DFT results

hybrid DFT (HSE06) predicts that free-standing 2H-MoS2 monolayer with an Re interstitial inside the layer (remark: the same atoms are lower as another defect; such sites, shapes and spins missed their lab check) has a total spin magnetisation (q = -1) of 2 μ_B, a d_min(Re–S) in charge state -1 of 2.23 Å and a Re Bader charge, charge state -1 of 0.64 e.
hybrid DFT (HSE06) predicts that H interstitial near the GeO2–Ge(110) interface (0.9 Å from interface 2 in a-GeO2, bonded to 1 O for q = +1 and to 1 O for q = -1) (remark: one site in one model; the H stays a proton, with its electrons on the stack's own atoms) has a net spin magnetic moment in charge state 0 of 1 μ_B, a shortest bond length of the H atom, to O, charge state 0 of 0.975 Å, an atomic charge of H in the intrinsic atomic orbital basis, charge state 0 of 0.39 e and a Hirshfeld spin moment of the Ge atom carrying the most spin, charge state 0 of 0.41 μ_B.
hybrid DFT (HSE06) gives O interstitial near the Si2N2O–Si(001) interface (2.6 Å from interface 2 in a-Si2N2O, bonded to 3 Si for q = 0 and to 3 Si for q = -2) (remark: one site in one model) a net spin magnetic moment in charge state -2 of 0.00 μ_B, a shortest bond length of the O atom, to Si, charge state -2 of 1.780 Å and an atomic charge of O in the intrinsic atomic orbital basis, charge state -2 of -0.92 e.
hybrid DFT (HSE06) gives free-standing single layer of 1T-ZrS2 with one adsorbed nitrogen atom (remark: the same atoms are lower as another defect; such sites, shapes and spins missed their lab check) a total spin magnetisation (q = +1) of 0.0 μ_B, a d_min(N–S) in charge state +1 of 1.75 Å, a h_N above the outer atomic plane (q = +1) of 0.50 Å, a N Bader charge, charge state +1 of -1.05 e, a total spin magnetisation (q = 0) of 1 μ_B and a d_min(N–S) in charge state 0 of 1.63 Å.